Simulation summary

- hydroxylated monoclinic ZrO2(-111), with 4.5 bridging OH per nm², surface O atom (bonded to 3 Zr, and to Si of the adsorbate; 0.7 Å below the adsorbate-free surface's top heavy atom) beside intact adsorbed SiCl4, coverage 0.75 per nm²: PBEsol ΔSCF on r2SCAN+rVV10 geometries (remark: its lab check passed, but had no case like this; partly dissociated, with a bond stretched by over 18%; a bond of the surface opens) core-level O 1s binding energy (from the vacuum level of the adsorbate-free surface, calibrated to one measured line) 535.59 eV, core-level O 1s binding-energy shift (relative to the substrate's own line) 0.76 eV
- rutile TiO2 (space group P42/mnm), Tc on Ti's site, net spin 2 μB at charge +1 and 3 μB at charge 0: DFT-HSE06 (remark: depends on the cell's size; such values missed their lab check) emission width at 0 K (electron capture at charge +1) 0.49 eV
- amorphous indium gallium zinc oxide with an atomic ratio of In:Ga:Zn = 1:1:2, O atom (bonded to 1 In, 1 Ga and 1 Zn; 3.56 Å from the defect) at two interstitial H from a split H2 (charge 0; as one H on metal and a hydroxyl; the metals nearest to either H are Zn at 1.6 Å, Zn at 2.5 Å, In at 2.6 Å, In at 2.6 Å and In at 2.8 Å): LAK on r2SCAN geometries (remark: such values missed their lab check; a learned potential made the glass) quadrupole coupling C_Q of ¹⁷O 4.74 MHz
- an extra S atom in amorphous MoN, in one cell, at the most stable site, with nearby atoms Mo 2.32, Mo 2.41, Mo 2.53, Mo 2.58, N 2.63, N 2.64 Å away, without zero-point energy: DFT-r2SCAN (remark: not checked against measurements; a cell of the glass isn't fully settled; a most stable site has a host atom moved to another place, and a lower one may have been missed; a learned potential made the glass) solution energy at the most stable site (per atom, from triplet S2 gas) -1.53 eV
- Ru(0001), with a full layer of H in fcc hollows, surface Ru atom (bonded to 2 H and 9 Ru; level with the adsorbate-free surface's top heavy atom; one of 3 alike) beside reacted Hf(NEt2)4 (turned into C16H41HfN4 (with H from the slab, with no bond to the surface)), coverage 0.63 per nm²: RPBE ΔSCF on r2SCAN+rVV10 geometries (remark: its lab check passed, but had no case like this; other products may be lower) core-level Ru 3d5/2 binding energy (from the Fermi level, calibrated to one measured line) 279.73 eV, core-level Ru 3d5/2 binding-energy shift (relative to the substrate's own line) -0.27 eV
- HfSSe (S-Hf-Se from the top) on SnS<sub>2</sub> in the AbC BcA stacking, sites lettered from the bottom, anions in capitals, strained to a common lattice: rev-vdW-DF2 (remark: not checked against measurements) valence band maximum relative to the vacuum above -5.897 eV, conduction band minimum relative to the vacuum above -5.393 eV
- F solute at a Σ17 [001](410) symmetric tilt GB in fcc Cu, one solute atom per 0.79 nm²: RPBE (remark: the same calculation in r2SCAN missed its lab check) segregation energy from a substitutional site in bulk Cu (negative if bound) (most stable site) -1.00 eV
- silicon oxycarbide (amorphous, 9 at% C, 0 at% H, model formula Si<sub>42</sub>C<sub>10</sub>O<sub>64</sub>), reaction Si-O + CH3OH → Si-OCH3 + H-O of one molecule with one Si-O bond, at one 1.63 Å bond picked as typical, with the attacked Si bonded to 4 O, and the leaving O to 2 Si at an angle of 134° to the bond: r2SCAN on r2SCAN+rVV10 geometries (remark: the same calculation in r2SCAN+rVV10 missed its lab check on reaction energies; the glass is a bond-switching model) reaction energy (from the free gas and the empty glass, negative if favourable) 1.18 eV